{"formula": "Sc₃PtGa₂Al₃", "sg": "#189", "xc": "r2SCAN", "density of electronic states g(E) within roughly 0.2 eV on either side of the Fermi level [states/eV per atom]": 0.247}
{"formula": "Ag₇Al₃(100) surface", "sg": "#2", "case": "7.8 Å slab", "xc": "PBEsol", "remark": "doubtful", "density of electronic states g(E) within roughly 0.2 eV on either side of the Fermi level [states/eV per atom]": 0.283}
{"formula": "CaIrGaAl", "sg": "C2/m", "xc": "HSE06", "density of electronic states g(E) within roughly 0.2 eV on either side of the Fermi level [states/eV per atom]": 0.385}
{"formula": "Ti₃TaNb₂Ru₆(10-10) surface", "sg": "#164", "case": "3.8 Å slab", "xc": "HSE06", "remark": "doubtful", "density of electronic states g(E) within roughly 0.2 eV on either side of the Fermi level [states/eV per atom]": 0.662}
{"formula": "Ir₂Ni(100) surface", "sg": "#71", "case": "12.1 Å slab", "xc": "EV93", "density of electronic states g(E) within roughly 0.2 eV on either side of the Fermi level [states/eV per atom]": 1.388}
{"formula": "Pd₈AgGa₂(110) surface", "sg": "#12", "case": "11.4 Å slab", "xc": "r2SCAN", "density of electronic states g(E) within roughly 0.2 eV on either side of the Fermi level [states/eV per atom]": 0.449}
{"formula": "Ca₂MgCu₄(101) surface", "sg": "#140", "case": "9.0 Å slab", "xc": "PBEsol", "density of electronic states g(E) within roughly 0.2 eV on either side of the Fermi level [states/eV per atom]": 0.489}
{"formula": "Hf₄MoPd(110) surface", "sg": "#123", "case": "4.7 Å slab", "xc": "r²SCAN+D3(BJ)", "remark": "doubtful", "density of electronic states g(E) within roughly 0.2 eV on either side of the Fermi level [states/eV per atom]": 0.951}
{"formula": "CrNi₅Zn₄(110) surface", "sg": "#123", "case": "5.5 Å slab", "xc": "HSE06", "remark": "doubtful: the cells may be in different spin or electronic states, so their differences needn't come from the stated change", "density of electronic states g(E) within roughly 0.2 eV on either side of the Fermi level [states/eV per atom]": 0.272}
{"formula": "Au₂Ga₂Sn", "sg": "#194", "xc": "r2SCAN", "density of electronic states g(E) within roughly 0.2 eV on either side of the Fermi level [states/eV per atom]": 0.329}
{"formula": "Co₄NiCu(11-20) surface", "sg": "#156", "case": "3.7 Å slab", "xc": "HSE06", "remark": "doubtful: the run may have ended in a false, metastable or unconverged electronic or spin state", "density of electronic states g(E) within roughly 0.2 eV on either side of the Fermi level [states/eV per atom]": 0.163, "spin polarization around the Fermi energy [%]": -11.58, "largest on-site spin moment [μB]": 2.253}
{"formula": "HfNiAl", "sg": "P-62m", "case": "(10-10) surface, 5.9 Å film", "xc": "v2-sregTM", "density of electronic states g(E) within roughly 0.2 eV on either side of the Fermi level [states/eV per atom]": 0.842}
{"formula": "RhPt₃In", "case": "film with its surfaces parallel to the (001) planes, thickness ≈ 8 Å, indexed as {110} in the underlying tetragonal cell, Cd substituted for the outermost In", "xc": "optPBE-vdW", "density of electronic states g(E) within roughly 0.2 eV on either side of the Fermi level [states/eV per atom]": 1.161}
{"formula": "BaAu3Si", "sg": "R3m", "xc": "HSE03", "density of electronic states g(E) within roughly 0.2 eV on either side of the Fermi level [states/eV per atom]": 0.281}
{"formula": "Pd7Ag2", "sg": "P-31m", "case": "(11-20) surface, 9.6 Å film", "xc": "PBEsol", "remark": "doubtful", "density of electronic states g(E) within roughly 0.2 eV on either side of the Fermi level [states/eV per atom]": 1.420}
{"formula": "SrIrBN(100) surface", "sg": "#129", "case": "5.6 Å slab", "xc": "r²SCAN+SOC", "density of electronic states g(E) within roughly 0.2 eV on either side of the Fermi level [states/eV per atom]": 0.379}